Calculated properties

At the DFT-r2SCAN level, Ca2GaAlO5 in Ima2 shows a magnetic moment of 0.00 μB/atom.
According to optB86b-vdW, Mo2SiSe2S4 in P-3m1 has a volume of 18.8 Å³/atom.
According to r²SCAN+U, RaCr2VO6 in Cmcm has a volume of 14.3 Å³/atom.
At the r²SCAN+rVV10 level, Ga2GeTe in I-42d shows a bulk modulus of 56 GPa.
According to DFT-r2SCAN, LiCrV2S4 in P3m1 (remark: the magnetic order is undecided) has a magnetic moment of 0.00 μB/atom.
At the DFT-HSE06 level, MgGa2N2 in R-3m shows a calculated least direct gap of 2.75 eV, a density of 5.48 g/cm³ and an energy above competing phases of 7 meV/atom.
At the DFT-HSE06 level, Hg5CdS6 in C2 (wavelength: 193) shows a refractive index at 193 nm on HSE06's bands of 2.13 and a birefringence at 193 nm on HSE06's bands of 0.153.
According to r²SCAN+rVV10, a (100)-oriented surface of Cs6Ta5ReOCl4F30 in P1 has a surface energy of 0.20 J/m2.
According to DFT-r2SCAN, Mn3FePd6 in Cm has a volume of 14.7 Å³/atom.
At the DFT-r2SCAN level, a (110)-oriented surface of WBe2 in Fd-3m shows a work function of 4.82 eV.
Experiment gives TiN (Fm-3m) a superconducting temperature of 5.49 K. At the isotropic Eliashberg theory in PBEsol level, TiN shows a superconducting temperature by isotropic Eliashberg theory of 8.6 K.
According to DFT-HSE06, CaNiCo2O6 in P63/m has a calculated least direct gap of 2.95 eV.
According to r²SCAN+D4, IrSbTe in P213 has a volume of 22.1 Å³/atom.
According to HSE06 with spin-orbit coupling where it matters, InGa3O4(OH)4 in Pm has an electron effective mass of 0.32 m_e.
According to DFT-r2SCAN, pseudobrookite-type Sc2TiO5 (temperature: 300, carriers: holes, doping: 19) has a ratio of the best axis's peak power factor with holes at 300 K by AMSET to the worst axis's at that doping of 5.4, a peak figure of merit with holes at 300 K for an assumed lattice of 0.33, a holes' deformation potential of 1.6 eV, an electronic permittivity, as AMSET was given it of 4.4 and a static permittivity, as AMSET was given it of 21.4.
At the r²SCAN+U level, CuCo3O4 in I4/mcm shows a largest atomic moment of 2.59 μB, a magnetisation of 0.00 T and a lead of parallel spins over the best other order of -56 meV per magnetic atom.
At the DFT-HSE06 level, Y3ONS2 in C2/m shows a calculated band gap of 3.23 eV.
At the r²SCAN with the coupling to phonons level, PmPt2B2C in I4/mmm shows a Sommerfeld coefficient γ in r2SCAN of 4.24 mJ/(mol K²).
According to DFT-r2SCAN, fergusonite TbNbO4 has a density of 7.04 g/cm³ and an energy above competing phases of -120 meV/atom.
According to r²SCAN+U, VWO5 in P-1 has a shear modulus of 78 GPa and a Young's modulus of 194 GPa.
According to DFT-PBEsol, In8PbSn2 in I4/mmm has a density of 7.84 g/cm³, an energy above competing phases of 7 meV/atom and a states at Fermi level of 0.40 per eV per atom.
According to DFT-HSE06, BaC2O5 in Pna21 has a magnetic moment of 0.00 μB/atom.
At the r²SCAN+U level, CrVO4 in Imma shows a magnetic moment of 0.00 μB/atom.
At the DFT-r2SCAN level, the (401) surface of ZnGaSnAs3 in C2221 shows a surface energy of 0.75 J/m2.